DFT (r2SCAN) predicts that an In atom (bonded to 5 O; 3.77 Å from the defect) at interstitial H (charge -1; as H on metal; nearest metals In at 1.8 Å, In at 1.9 Å, Zn at 2.8 Å, Zn at 3.0 Å and Zn at 3.3 Å) in a-InGaZnO4 at a low density of 5.24 g/cm³ (remark: such values missed their lab check, which had only other elements; a learned potential made the glass; usually not the lowest form at this charge; includes a lasting rearrangement of the glass) has a quadrupole coupling constant C_Q of ¹¹⁵In of 262 MHz and an electric field gradient asymmetry parameter of 0.55. rev-vdW-DF2 predicts that one chlorine atom incorporated on the iridium sublattice of IrAl at 4.4 Å below the Al/Ir-terminated (110) face (remark: this method missed its lab check on pure metals) has an incorporation energy of Cl in place of Ir (Cl supplied by gaseous HCl minus ½ H2, displaced atom going to crystalline Ir) of 5.11 eV. DFT-PBEsol predicts that Ga-doped monoclinic ZrO2 (P21/c) with Ga on 12.5% of cation sites and charge-compensating vacancies on 3.12% of O sites (εxx = εyy = -2% referred to the polar phase's (111) plane, this phase's own lowest-energy orientation, one SQS realization, Zr28Ga4O62) (remark: not checked against measurements; the monoclinic phase is strongly distorted) has a shortest edge length of the pseudo-cubic unit cell of 5.049 Å, an intermediate pseudocubic lattice constant of 5.135 Å and a largest of the three pseudocubic cell lengths of 5.350 Å. HSE06 on r2SCAN geometries gives a Zn atom (bonded to 4 O; 3.58 Å from the defect) at interstitial H (charge -1; as a hydroxyl; nearest metals Ga at 2.4 Å, Zn at 2.5 Å, Zn at 2.6 Å, Zn at 2.7 Å and Ga at 2.9 Å) in non-crystalline In–Ga–Zn oxide with [In]:[Ga]:[Zn] = 1:3:6 (remark: such values missed their lab check; a learned potential made the glass; metals trap two of the electrons, and in HSE06 such forms are almost never as stable as charge +1; includes a lasting rearrangement of the glass) a ⁶⁷Zn C_Q of -22.8 MHz. transition-state theory on HSE06-D3(BJ)//r2SCAN+rVV10 gives the reaction Ru(tmm)(CO)3 → Ru(tmm)(CO)2* + CO (Ru(tmm)(CO)3 = tricarbonyl(trimethylenemethane)ruthenium) at a full inhibitor layer of (dimethylamino)trimethylsilane (bound by SiMe3(NMe2) + H* → SiC3H9* + C2H7N; 2.5 per nm²) on amorphous Si2N2O functionalized with NH2 at 1.7/nm², OH at 3.4/nm² and NH at 3.4/nm² (1.18 nm² slab cell, gas phase at 10 Pa) (remark: not checked against measurements; a spectator ligand has slipped on or left its metal; from a constrained structure, not a true saddle; its edge-sharing tetrahedra may be unusually reactive; one patch of a glass that a learned potential made; the slab has a lower form; with estimated vibrations) a log10(r_net / s⁻¹) per site at 150 °C, competing reactions neglected of -28.2, a log10(r_net / s⁻¹) per site at 250 °C, competing reactions neglected of -22.8 and a log10(r_net / s⁻¹) per site at 350 °C, competing reactions neglected of -19.1. HISS gives missing O atom near the interface of amorphous SiO2 with amorphous InGaZnO4 (2.2 Å into the amorphous InGaZnO4 from interface 2, total charge 0, reaction: the O vacancy + H2 → 2 H on its cations) (remark: one path at one site in one model; the products have a lower arrangement; not checked against measurements) an activation energy of the reverse reaction of 1.43 eV and a reaction energy, ΔE of -0.51 eV. ωB97M-V//r2SCAN+rVV10 gives aniline adsorbed on Si(111), with one H on each top Si atom (adsorbed without dissociation, 0.87/nm²) (remark: not checked against measurements) a binding energy to the surface (negative if bound) of -0.48 eV. DD-PBE0 on HSE06 geometries gives Si-site Mn in beta-silicon nitride (charge +1, spin 1, about Cs symmetry, nucleus: Si with 4 N at 1.72 to 1.76 Å, 3.09 Å from the atom with the most spin, mean of 2 alike) a spin density integrated over the atom's Voronoi cell of 0.007 electrons.